HfZrGe₂O₈ in I4̄m2, tetragonal, aluminum-for-germanium substitution (site 1 of 2), substitution level 1/6 / SevenNet-l3i5+D3(BJ) (machine-learned potential) / substitution energy E_sub: -1.36 eV
CdZn3Se4 in Pmm2, I substituting for Se (next to 4 Zn), under +1.2% of biaxial strain in the (100) plane ({110} on the underlying cubic axes), 1 in 16 / SevenNet-0+D3(BJ) (machine-learned potential) / substitution energy E_sub: -0.07 eV
zirconium oxide in P4₂/nmc, tetragonal, fluorine-for-oxygen substitution, substitution level 1/16 / SevenNet-0 (machine-learned potential) / substitution energy E_sub: 0.46 eV
Ca₃BN₃ in P4/mmm, tetragonal, carbon-for-nitrogen substitution (next to 1 B), substitution level 1/12 / SevenNet-l3i5+D3(BJ) (machine-learned potential) / substitution energy E_sub: 3.44 eV
CuAu-ordered GaAlAs2 in P-4m2, Se substituting for As, 1 in 16 / revPBE+D3 (remark: doubtful: it includes the strain energy of another functional's geometry) / substitution energy E_sub: 0.38 eV
PtPdSi in C2/m, monoclinic, zinc-for-palladium substitution, substitution level 1/8 / DFT (PBEsol) / substitution energy E_sub: 1.52 eV
cubic yttrium(III) oxide, scandium-for-yttrium substitution (site 2 of 2), substitution level 1/16 / DFT (PBE) / substitution energy E_sub: 0.32 eV
Ga5AlN3P3 in P3m1, C substituting for N (next to 3 Al and 1 Ga), 1 in 9 / MACE-MPA-0 (machine-learned potential) / substitution energy E_sub: 2.15 eV
B2 IrAl in Pm3̄m, cubic, silicon-for-aluminum substitution, substitution level 1/16 / MACE-MPA-0 (machine-learned potential) / substitution energy E_sub: 1.07 eV
zirconium(III) nitride in I4/mmm, tetragonal, vanadium-for-zirconium substitution, doped at 1 in 16, biaxially strained by +3% in the (001) plane / DFT (PBE) / substitution energy E_sub: 2.36 eV
hafnium zirconate in P4̄m2, tetragonal, scandium-for-hafnium substitution, substitution level 1/4 / DFT (PBEsol) (remark: doubtful) / substitution energy E_sub: 2.98 eV
PbCdTe₂ in R3̄m, rhombohedral, antimony-for-lead substitution, substitution level 1/7 / DFT-LDA / substitution energy E_sub: 0.66 eV
PtNiCu₆ in P4/mmm, tetragonal, zinc-for-nickel substitution, substitution level 1/4 / DFT-LDA (remark: doubtful: it includes the strain energy of another functional's geometry) / substitution energy E_sub: -0.64 eV
TiNbSi4 in F222, Mn substituting for Ti, 1 in 6 / SevenNet-l3i5 (machine-learned potential) / substitution energy E_sub: 1.46 eV
germanium(IV) selenide, indium-for-germanium substitution in a sheet, substitution level 1/12 / DFT-LDA / substitution energy E_sub: -0.26 eV
SnSi₂Ge₃ in P2, monoclinic, bismuth-for-silicon substitution (site 1 of 3), substitution level 1/8 / PET-OMat-S (machine-learned potential) / substitution energy E_sub: 0.81 eV